Simulation summary

According to DFT-PBEsol, HfO2 (polar orthorhombic Pca2₁) doped with Lu on 12.5% of the cation sublattice and charge-balanced by vacancies on 3.12% of O sites (no applied stress, one quasirandom Hf28Lu4O62 supercell, single-domain homogeneous reversal by way of the T phase (P4_2/nmc)) (remark: not checked against measurements; the tetragonal structure is distorted) has a polarisation switching barrier of 41.9 meV per formula unit, an E_reversed − E_initial (dopants fixed in place) of 28.5 meV per formula unit and a ½ΔP on switching, c-axis component of 43.6 μC cm⁻². According to DFT (r2SCAN), an O atom (bonded to 2 In and 1 Ga; 2.65 Å from the defect) at interstitial H (charge -1; as H on metal; nearest metals Zn at 1.6 Å, Zn at 2.0 Å, In at 2.7 Å, Ga at 2.8 Å and Zn at 3.1 Å) in amorphous InGaZnO4 quenched at 270 K/ps (remark: not checked against measurements; a learned potential made the glass; usually not the lowest form at this charge; includes a lasting rearrangement of the glass; without the cell's charged background, about 0.2 eV higher per unit of positive charge; with the core hole its sign may differ) has an O 1s BE shift (initial state only) vs. mean O BE of the defect-free film of -0.21 eV and a ΔEB(O 1s, initial state) with respect to the same site in the defect-free cell of -0.01 eV. According to ωB97X-D3(BJ), gaseous TiMe3⁻ (triplet, anion of: trimethyltitanium) (remark: a ground state's spin is unsure) has a zero-point vibrational energy (ZPVE) of 2.686 eV. At the r2SCAN-D4//ωB97X-D3(BJ) level, the product complex of the gas-phase protolysis Mo(CH2CHCH2)Cp(CO)2 + HCOOH → Mo(CH2CHCH2)(HCOO)(CO)2 + CpH (S = 0) (remark: not checked against measurements) shows an enthalpy at 298 K with respect to the infinitely separated reactants of 43.1 kJ/mol.